Mn3Cs2S4 in Ibam was studied in LDA (remark: not the ground state; doubtful: the moment doesn't fit the electron count, so bands are partly filled on this k-mesh), where its largest single-site spin moment (m_max) equals 4.024 μB.
The (110) surface of rock-salt strontium telluride (14.0 Å thick) was studied in PBEsol, where its ionization potential (IP) equals 4.18 eV.